First-principles data

Q: What does r2SCAN+rVV10 give for amorphous Ag11Se60S29 (remark: a learned potential made the glass; this method failed its lab check; its conductivities tend to be low)?
A: The thermal conductivity at 300 K from Allen-Feldman theory is 0.150 W/mK and the thermal diffusivity coefficient at 300 K is 0.104 mm²/s.

Task: estimate the r2SCAN+rVV10 result for glassy Ge19Si11As29Se41 (remark: a learned potential made the glass; this method failed its lab check; its conductivities tend to be low).
Answer: thermal conductivity at 300 K from Allen-Feldman theory 0.165 W/mK and thermal diffusivity coefficient at 300 K 0.119 mm²/s

Task: estimate the r2SCAN+rVV10 result for glassy (In2O3)0.37(SnO2)0.342(ZnO)0.288 (remark: a learned potential made the glass; this method failed its lab check; its conductivities tend to be low).
Answer: thermal conductivity at 300 K from Allen-Feldman theory 0.800 W/mK and thermal diffusivity coefficient at 300 K 0.314 mm²/s

Task: estimate the r2SCAN+rVV10 result for TiO2-doped SiO2 glass (11 mol% TiO2) (remark: a learned potential made the glass; this method failed its lab check; its conductivities tend to be low).
Answer: thermal conductivity at 300 K from Allen-Feldman theory 0.904 W/mK and thermal diffusivity coefficient at 300 K 0.525 mm²/s

Q: What does r2SCAN+rVV10 give for glassy (La2O3)0.353(TiO2)0.331(ZrO2)0.23(Sc2O3)0.086 (remark: a learned potential made the glass; this method failed its lab check; its conductivities tend to be low)?
A: The thermal conductivity at 300 K from Allen-Feldman theory is 0.822 W/mK and the thermal diffusivity coefficient at 300 K is 0.355 mm²/s.

Q: What does r2SCAN+rVV10 give for glassy Ge39P5Te56 (remark: a learned potential made the glass; this method failed its lab check; its conductivities tend to be low)?
A: The thermal conductivity at 300 K from Allen-Feldman theory is 0.152 W/mK and the thermal diffusivity coefficient at 300 K is 0.118 mm²/s.

Q: What does r2SCAN+rVV10 give for glassy (SiO2)0.75(Al2O3)0.19(CaO)0.06 (remark: a learned potential made the glass; this method failed its lab check; its conductivities tend to be low)?
A: The thermal conductivity at 300 K from Allen-Feldman theory is 0.902 W/mK and the thermal diffusivity coefficient at 300 K is 0.505 mm²/s.

Task: estimate the r2SCAN+rVV10 result for glassy (HfO2)0.974(La2O3)0.026 (remark: a learned potential made the glass; this method failed its lab check; its conductivities tend to be low).
Answer: thermal conductivity at 300 K from Allen-Feldman theory 0.832 W/mK and thermal diffusivity coefficient at 300 K 0.333 mm²/s

Q: What does r2SCAN+rVV10 give for glassy (ZnO)0.883(Al2O3)0.117 (remark: a learned potential made the glass; this method failed its lab check; its conductivities tend to be low)?
A: The thermal conductivity at 300 K from Allen-Feldman theory is 0.750 W/mK and the thermal diffusivity coefficient at 300 K is 0.284 mm²/s.

Q: What does r2SCAN+rVV10 give for amorphous Hf58Si42 oxide (remark: a learned potential made the glass; this method failed its lab check; its conductivities tend to be low)?
A: The thermal conductivity at 300 K from Allen-Feldman theory is 0.645 W/mK and the thermal diffusivity coefficient at 300 K is 0.295 mm²/s.

Task: estimate the r2SCAN+rVV10 result for glassy (Ta2O5)0.291(TiO2)0.397(SiO2)0.278(La2O3)0.033 (remark: a learned potential made the glass; this method failed its lab check; its conductivities tend to be low).
Answer: thermal conductivity at 300 K from Allen-Feldman theory 0.729 W/mK and thermal diffusivity coefficient at 300 K 0.330 mm²/s

Task: estimate the r2SCAN+rVV10 result for glassy Ge25Te12Se63 (remark: a learned potential made the glass; this method failed its lab check; its conductivities tend to be low).
Answer: thermal conductivity at 300 K from Allen-Feldman theory 0.135 W/mK and thermal diffusivity coefficient at 300 K 0.109 mm²/s

Task: estimate the r2SCAN+rVV10 result for glassy C89H11 (at.%, 3.221 g/cm3) (remark: a learned potential made the glass; the glass is under strong stress; this method failed its lab check; its conductivities tend to be low).
Answer: thermal conductivity at 300 K from Allen-Feldman theory 2.39 W/mK and thermal diffusivity coefficient at 300 K 1.21 mm²/s

Task: estimate the r2SCAN+rVV10 result for glassy Sb29Te71 (remark: a learned potential made the glass; this method failed its lab check; its conductivities tend to be low).
Answer: thermal conductivity at 300 K from Allen-Feldman theory 0.156 W/mK and thermal diffusivity coefficient at 300 K 0.137 mm²/s

Q: What does r2SCAN+rVV10 give for glassy (Ga2O3)0.323(In2O3)0.252(ZnO)0.425 (remark: a learned potential made the glass; this method failed its lab check; its conductivities tend to be low)?
A: The thermal conductivity at 300 K from Allen-Feldman theory is 0.753 W/mK and the thermal diffusivity coefficient at 300 K is 0.298 mm²/s.

Task: estimate the r2SCAN+rVV10 result for glassy (Al2O3)0.6(SiO2)0.4 (remark: a learned potential made the glass; this method failed its lab check; its conductivities tend to be low).
Answer: thermal conductivity at 300 K from Allen-Feldman theory 1.33 W/mK and thermal diffusivity coefficient at 300 K 0.572 mm²/s

Task: estimate the r2SCAN+rVV10 result for amorphous Zr90Al10 oxide (remark: a learned potential made the glass; this method failed its lab check; its conductivities tend to be low).
Answer: thermal conductivity at 300 K from Allen-Feldman theory 1.04 W/mK and thermal diffusivity coefficient at 300 K 0.416 mm²/s

Q: What does r2SCAN+rVV10 give for glassy Hf0.53Y0.47O1.513N0.168 (remark: a learned potential made the glass; this method failed its lab check; its conductivities tend to be low)?
A: The thermal conductivity at 300 K from Allen-Feldman theory is 0.827 W/mK and the thermal diffusivity coefficient at 300 K is 0.344 mm²/s.

Task: estimate the r2SCAN+rVV10 result for glassy Si0.94Ca0.06O1.248N0.461 (remark: a learned potential made the glass; the cells have voids; this method failed its lab check; its conductivities tend to be low).
Answer: thermal conductivity at 300 K from Allen-Feldman theory 0.901 W/mK and thermal diffusivity coefficient at 300 K 0.518 mm²/s

Q: What does r2SCAN+rVV10 give for amorphous Si75Ba25 oxynitride with 51% N (remark: a learned potential made the glass; this method failed its lab check; its conductivities tend to be low)?
A: The thermal conductivity at 300 K from Allen-Feldman theory is 0.680 W/mK and the thermal diffusivity coefficient at 300 K is 0.379 mm²/s.

Task: estimate the r2SCAN+rVV10 result for glassy 32.9BaO-13.3Bi2O3-53.8SiO2 (mol%) (remark: a learned potential made the glass; this method failed its lab check; its conductivities tend to be low).
Answer: thermal conductivity at 300 K from Allen-Feldman theory 0.444 W/mK and thermal diffusivity coefficient at 300 K 0.241 mm²/s

Task: estimate the r2SCAN+rVV10 result for glassy (Al2O3)0.548(SiO2)0.413(B2O3)0.04 (remark: a learned potential made the glass; this method failed its lab check; its conductivities tend to be low).
Answer: thermal conductivity at 300 K from Allen-Feldman theory 1.17 W/mK and thermal diffusivity coefficient at 300 K 0.528 mm²/s

Q: What does r2SCAN+rVV10 give for glassy Hf0.71Al0.19Zr0.1O1.248N0.438 (remark: a learned potential made the glass; this method failed its lab check; its conductivities tend to be low)?
A: The thermal conductivity at 300 K from Allen-Feldman theory is 0.826 W/mK and the thermal diffusivity coefficient at 300 K is 0.331 mm²/s.

Q: What does r2SCAN+rVV10 give for glassy (HfO2)0.388(ZrO2)0.362(La2O3)0.131(Nb2O5)0.119 (remark: a learned potential made the glass; this method failed its lab check; its conductivities tend to be low)?
A: The thermal conductivity at 300 K from Allen-Feldman theory is 0.817 W/mK and the thermal diffusivity coefficient at 300 K is 0.347 mm²/s.

Q: What does r2SCAN+rVV10 give for glassy As42Se58 (remark: a learned potential made the glass; this method failed its lab check; its conductivities tend to be low)?
A: The thermal conductivity at 300 K from Allen-Feldman theory is 0.154 W/mK and the thermal diffusivity coefficient at 300 K is 0.113 mm²/s.

Q: What does r2SCAN+rVV10 give for glassy C53H47 (at.%, 1.715 g/cm3) (remark: a learned potential made the glass; this method failed its lab check; its conductivities tend to be low)?
A: The thermal conductivity at 300 K from Allen-Feldman theory is 0.835 W/mK and the thermal diffusivity coefficient at 300 K is 0.461 mm²/s.

Task: estimate the r2SCAN+rVV10 result for glassy Si67H33 (at.%, 2.074 g/cm3) (remark: a learned potential made the glass; this method failed its lab check; its conductivities tend to be low).
Answer: thermal conductivity at 300 K from Allen-Feldman theory 0.551 W/mK and thermal diffusivity coefficient at 300 K 0.314 mm²/s

Task: estimate the r2SCAN+rVV10 result for glassy (ZnO)0.586(HfO2)0.251(ZrO2)0.115(In2O3)0.047 (remark: a learned potential made the glass; this method failed its lab check; its conductivities tend to be low).
Answer: thermal conductivity at 300 K from Allen-Feldman theory 0.785 W/mK and thermal diffusivity coefficient at 300 K 0.302 mm²/s

Task: estimate the r2SCAN+rVV10 result for glassy (ZrO2)0.414(La2O3)0.149(SiO2)0.299(HfO2)0.138 (remark: a learned potential made the glass; this method failed its lab check; its conductivities tend to be low).
Answer: thermal conductivity at 300 K from Allen-Feldman theory 0.763 W/mK and thermal diffusivity coefficient at 300 K 0.339 mm²/s

Q: What does r2SCAN+rVV10 give for amorphous Nb48Hf26Y20Zr6 oxide (remark: a learned potential made the glass; this method failed its lab check; its conductivities tend to be low)?
A: The thermal conductivity at 300 K from Allen-Feldman theory is 0.815 W/mK and the thermal diffusivity coefficient at 300 K is 0.347 mm²/s.

Task: estimate the r2SCAN+rVV10 result for glassy Ge17Se83 (remark: a learned potential made the glass; this method failed its lab check; its conductivities tend to be low).
Answer: thermal conductivity at 300 K from Allen-Feldman theory 0.125 W/mK and thermal diffusivity coefficient at 300 K 0.0991 mm²/s

Q: What does r2SCAN+rVV10 give for glassy (SiO2)0.691(Al2O3)0.235(CaO)0.074 (remark: a learned potential made the glass; this method failed its lab check; its conductivities tend to be low)?
A: The thermal conductivity at 300 K from Allen-Feldman theory is 0.914 W/mK and the thermal diffusivity coefficient at 300 K is 0.497 mm²/s.